At the r2SCAN level, ZnCuF₅ in C2/c, #15 (remark: not the ground state) shows a largest spin moment on one atom of 1.232 μB. According to r2SCAN, Ni₅Ir in Cm, #8 has a volume of 11 Å³ per atom. At the HSE06 level, a Sr dopant on an Y site (Sr_Y) in HfY₂P₃ in P-3m1, #164 (1 in 8) shows a density of states within about 0.4 eV of the Fermi level of 0.177 states/eV per atom. According to HISS, CuZnCr4S8 in I-4m2 has a largest spin moment on one atom of 3.005 μB. According to HSE03, tetragonal U₃Si has a density of states within about 0.2 eV of the Fermi level of 1.247 states/eV per atom. At the HSE06+D3 level, GaInAl₄Se₆ in Cm, #8 shows an energy of mixing from In5GaSe6 and Al5GaSe6 in the Cm structure of -2.509 meV/atom. According to r2SCAN, a Nb dopant on a W site (Nb_W) (next to 3 Ge and 7 Si) in W₃GeSi₅ in Fmm2, #42 (16.7% Nb) has a lattice constant a of 4.578 Å, a lattice constant b of 13.75 Å, a lattice constant c of 7.926 Å, a mean distance from the doped site to its 10 nearest neighbours of 2.651 Å and a change in volume per atom of 1.249 %. According to PBEsol, Ni substituting for Ru (8-fold site) in NbRu2RhAl2 in P4mm (1 in 8) has a substitution energy of 0.0 eV. According to r2SCAN, a neutral O self-interstitial (Oᵢ) in NbZrBaNaO₆ in F-43m, #216 (30-atom cell) has a net spin moment of the cell of 2 μB and a largest spin moment on one atom of 1.223 μB. According to PBEsol, the InAu₄Si (100) surface in P-1, #2 (8.9 Å film) has a mean distance to the nearest neighbour of 2.508 Å, a distance between the film's outermost nuclei of 7.128 Å and a shortest distance between two atoms of 2.390 Å. At the PET-OMat-S (machine-learned potential) level, Fe₃V₂Ta in P4/mmm, #123 shows a lowest optical phonon at the zone centre (negative if imaginary) of 91.87 cm⁻¹. According to HISS, the (010) surface of Mg3S2Se in Cc (12.2 Å film) has a theoretical band gap of 4.5 eV. At the PBEsol level, neutral antisite Pd on the Nb sublattice (Pd_Nb) in ZnPd₉Nb₂ in P4/mmm, #123 (24-atom cell) (remark: doubtful: the average over energy may be far from the value at the Fermi level itself, and can even change the other way) shows a density of states within about 0.4 eV of the Fermi level of 0.673 states/eV per atom. According to HSE06, Zn₂CaSr₃ in P4/mmm, #123 has a density of states within about 0.2 eV of the Fermi level of 0.716 states/eV per atom. At the HSE06 level, the Li₃Cs₂Br₅ (010) surface in C2/m, #12 (8.7 Å film) shows a theoretical band gap of 5.3 eV. At the optB88-vdW level, the VNbB (100) surface in I4/mmm, #139 (9.9 Å film) (remark: doubtful: it includes the strain energy of another functional's geometry) shows a surface energy of 3.4 J/m².